{"compound": "NiCoFe", "space_group": "I4mm", "method": "r²SCAN", "formation energy [eV/atom]": -0.05}
{"compound": "L10 RhMn", "method": "MACE-MPA-0 (machine-learned potential)", "formation energy [eV/atom]": -0.23}
{"compound": "AlRh2Mo", "space_group": "P4/mmm", "method": "GGA-PBEsol", "formation energy [eV/atom]": -0.62}
{"compound": "TlCsI2", "space_group": "R3m", "method": "DFT-LDA", "formation energy [eV/atom]": -1.30}
{"compound": "RuTi3", "space_group": "Fm-3m", "method": "HSE", "remark": "doubtful: the cells may be in different spin or electronic states, so their differences needn't come from the stated change", "formation energy [eV/atom]": -0.28}
{"compound": "InRh2Fe", "space_group": "Fm-3m", "method": "MS-PBEl", "remark": "doubtful: it includes the strain energy of another functional's geometry", "formation energy [eV/atom]": -0.29}
{"compound": "GeSn9", "space_group": "R3m", "method": "HSE", "formation energy [eV/atom]": 0.03}
{"compound": "RuAgLiH6", "space_group": "P-6m2", "method": "SCAN", "remark": "doubtful: it includes the strain energy of another functional's geometry", "formation energy [eV/atom]": 0.18}
{"compound": "ordered Mg0.5Cd0.25Zn0.25Te", "space_group": "Amm2", "method": "r²SCAN", "formation energy [eV/atom]": -0.80}
{"compound": "KAuO2 (potassium aurate)", "space_group": "C2/m", "method": "SevenNet-l3i5+D3(BJ) (machine-learned potential)", "formation energy [eV/atom]": -0.81}
{"compound": "LaC3O6H3", "space_group": "R3m", "method": "SevenNet-0 (machine-learned potential)", "formation energy [eV/atom]": -1.53}
{"compound": "Pb3MgSe3Te", "space_group": "R3m", "method": "MACE-MPA-0 (machine-learned potential)", "formation energy [eV/atom]": -0.58}
{"compound": "cubic antiperovskite Mg3NSb", "method": "DFT-LDA", "formation energy [eV/atom]": -0.68}
{"compound": "Pd3Cu2In", "space_group": "P-6m2", "method": "r²SCAN+SOC", "formation energy [eV/atom]": 0.09}
{"compound": "CuWTi2", "space_group": "P4/mmm", "method": "HSE", "formation energy [eV/atom]": 0.00}
{"compound": "NbTe (niobium monotelluride)", "space_group": "P63/mmc", "method": "DFT-LDA", "formation energy [eV/atom]": -0.20}
{"compound": "ordered Sr0.5Ca0.5S3", "space_group": "P-4", "method": "PET-OMAD-S (machine-learned potential)", "formation energy [eV/atom]": -1.06}
{"compound": "Zn2Pt2LaEu", "space_group": "P-3m1", "method": "HSE", "formation energy [eV/atom]": -0.87}
{"compound": "AlInScN3", "space_group": "P3m1", "method": "DFT-LDA", "formation energy [eV/atom]": -1.43}
{"compound": "Al9Nb2Ti", "space_group": "P-3m1", "method": "GGA-PBEsol", "formation energy [eV/atom]": -0.31}
{"compound": "ordered Mg0.5Hg0.5PbP2", "space_group": "I-4", "method": "HSE", "formation energy [eV/atom]": 0.00}
{"compound": "Ga4Si3GeTe4", "space_group": "Cm", "method": "PET-OMAD-S (machine-learned potential)", "remark": "doubtful: it includes the strain energy of another functional's geometry", "formation energy [eV/atom]": -0.19}
{"compound": "Al2GaAs3", "space_group": "C2221", "method": "PET-OMAD-S (machine-learned potential)", "formation energy [eV/atom]": -0.39}
{"compound": "half-Heusler NiTiSb", "method": "MACE-MPA-0 (machine-learned potential)", "formation energy [eV/atom]": -0.59}
{"compound": "ordered Rb0.5Li0.5TaO3", "space_group": "Pmm2", "method": "DFT-LDA", "remark": "doubtful: it includes the strain energy of another functional's geometry", "formation energy [eV/atom]": -2.99}
{"compound": "ordered Al0.75Ga0.25P0.25Sb0.75", "space_group": "Amm2", "method": "r²SCAN", "formation energy [eV/atom]": -0.29}
{"compound": "ZnK2SiTe4", "space_group": "I-42m", "method": "GGA-PBEsol", "formation energy [eV/atom]": -0.58}
{"compound": "RuNb2N", "space_group": "P-6m2", "method": "r²SCAN+rVV10", "formation energy [eV/atom]": -0.53}
{"compound": "Sc2NiPd", "space_group": "P4/mmm", "method": "optB88-vdW", "formation energy [eV/atom]": -0.76}
{"compound": "ZrVAl2", "space_group": "I4/mmm", "method": "OFR2", "remark": "doubtful: it includes the strain energy of another functional's geometry", "formation energy [eV/atom]": -0.30}
{"compound": "LiSb3O4Cl2", "space_group": "Amm2", "method": "MACE-MPA-0 (machine-learned potential)", "formation energy [eV/atom]": -1.53}
{"compound": "LaSc2Ga2", "space_group": "I4/mmm", "method": "HSE", "formation energy [eV/atom]": -0.59}